Simulation summary

BH* dissociation to B* and H* on the Rh(100) surface by optB88-vdW//rev-vdW-DF2 (remark: not checked against measurements) -> reaction energy (each species adsorbed separately) -0.35 eV
amorphous phase of As2Se3, reaction As-Se + HF → As-F + H-Se of one molecule with one As-Se bond, single 2.49 Å bond picked for low TS energy, attacked As 3-fold coordinated by Se, leaving Se 2-fold coordinated by As, bond angle at that Se 90° by PBE0-D3(BJ) on r2SCAN+rVV10 geometries (remark: the same calculation in r2SCAN+rVV10 missed its lab check on reaction energies; a learned potential made the glass) -> reaction energy (from the free gas and the empty glass, negative if favourable) 0.49 eV
amorphous SiO2 slab with an areal density of 4.1 OH per nm², etch step (*O)3SiF + HF(g) + NH3(g) → (*O)2SiF2 + *OH + NH3(g) (HF breaking the Si-O back bond, with NH3 as the proton's relay), initial first coordination shell of one Si: F at 1.59 Å and O at 1.60, 1.63, 1.63 Å, in-plane cell area 1.45 nm² by ωB97M-V//r2SCAN+rVV10 (remark: not checked against measurements; one patch of a glass that a learned potential made; one site of one small amorphous model; the reference surface relaxed to a lower form; the surface is metastable, as it has a lower form) -> reaction energy (from the separated reactants to the separated products) -1.01 eV, reaction energy (from the separated reactants to the separated products, at the best site found) -1.61 eV, reaction energy (from the separated reactants to the adsorbed products, before desorption) -1.71 eV
surface reaction ZrBr4* + H* ⟶ ZrBr3* + HBr* over a ZrSi2(021) slab with Si termination, in the c < a < b axis setting by r2SCAN+rVV10//rev-vdW-DF2 (remark: this method puts whole depositions too far uphill) -> reaction energy (each species adsorbed separately) 1.28 eV
CH3CHCHC(ads) → CH3CCHC(ads) + H(ads) on Al/Cu-terminated θ-CuAl2(101) by r2SCAN+rVV10//rev-vdW-DF2 (remark: not checked against measurements) -> reaction energy (each species adsorbed separately) -0.03 eV
the reaction CH3C(CH3)NH* → CH3C(CH2)NH* + H* on Hf/N-terminated HfN(100) by r2SCAN+rVV10//rev-vdW-DF2 (remark: not checked against measurements) -> reaction energy (each species adsorbed separately) -0.50 eV
LaF3 (0001), ligand transfer F* + AlH(CH3)2 → H* + AlF(CH3)2, which hands H to a top La atom (originally bonded to 9 F), simulation cell with a 1.33 nm² cross-section parallel to the surface by HSE06-D3(BJ)//r2SCAN+rVV10 (remark: not checked against measurements; a ligand lies under the surface in that form) -> reaction energy (from the separated reactants to the separated products, in the surface's lowest form found) 0.23 eV
*Al(C2H5)Cl2 → *AlCl2 + *C2H5 on the Al-terminated (100) facet of NiAl by rev-vdW-DF2 (remark: this method puts whole depositions too far uphill) -> reaction energy (each species adsorbed separately) 0.08 eV